Simulation summary

The (100) surface of GaAlN2 (Pca21) (5.4 Å film) was studied in r²SCAN, where its ionization potential equals 5.8 eV. Co substituting for Fe in UFeAs2 (P4/nmm) (12.5% Co) was studied in PBEsol, where its density of electronic states g(E) within roughly 0.4 eV on either side of the Fermi level equals 1.625 states/eV per atom and its spin polarisation near the Fermi level equals 14.81 %. Within EAM (force field), CoPtCu2 (I4/mmm) (remark: without LO-TO splitting) is found to have a highest Γ-point phonon frequency of 274 1/cm. Within r2SCAN+SOC, the (11-20) surface of Pb2CdSTe2 (P-3m1) (10.8 Å film) is found to have an electron affinity χ of 4.0 eV. Within optB88-vdW, NbPt5Pd2 (I4/mmm, no. 139) is found to have a density of electronic states g(E) within roughly 0.4 eV on either side of the Fermi level of 0.864 states/eV per atom. The (0001) surface plane of hexagonal potassium bismuthide (P6_3/mmc, no. 194) (5.4 Å film) was studied in MS1 (remark: doubtful: it includes the strain energy of another functional's geometry), where its E_surf equals 0.2 J m⁻². Within AM05, Ga2AlNP2 (I-4m2) is found to have an effective mass of electrons of 0.15 m_0. The (010) surface plane of FePdSb4 (P2_1/c, no. 14) (9.5 Å film) was studied in PBEsol, where its theoretical energy gap equals 0.0 eV. Within r2SCAN+rVV10, W3MoS2Te6 (Pmm2) is found to have a lattice parameter along the a axis of 3.439 Å, a b-axis length of 13.97 Å and a cell length c of 5.962 Å. Within HSE06, the (11-20) surface of Co2NiAl4 (R3m) (4.1 Å film) (remark: doubtful: it includes the strain energy of another functional's geometry) is found to have an E_surf of 1.6 J m⁻². Within PBEsol, the (11-20) surface plane of BaCoF6 (R-3m, no. 166) (7.3 Å film) is found to have a density of electronic states g(E) within roughly 0.2 eV on either side of the Fermi level of 0.882 states/eV per atom, a spin polarisation near the Fermi level of -99.98 % and a largest local magnetic moment (spin contribution) of 0.750 μB. The (101) surface plane of rutile molybdenum dioxide (7.8 Å film) was studied in LDA, where its density of electronic states g(E) within roughly 0.2 eV on either side of the Fermi level equals 0.768 states/eV per atom and its largest local magnetic moment (spin contribution) equals 0.003 μB. Within HSE12, the (110) surface plane of SnPo (F-43m, no. 216) (5.1 Å film) is found to have a theoretical minimum vertical band gap of 1.754 eV. The (100) surface plane of Rb4OBr2 (I4/mmm, no. 139) (10.8 Å film) was studied in PBEsol, where its E_surf equals 0.1 J m⁻². Li2SnS2O (P1, no. 1) was studied in PBEsol, where its formation energy per atom equals -1.2 eV per atom. The (010) surface plane of Au3GaSn (P2_1/m, no. 11) (6.3 Å film) was studied in WC (remark: doubtful), where its density of electronic states g(E) within roughly 0.2 eV on either side of the Fermi level equals 0.372 states/eV per atom.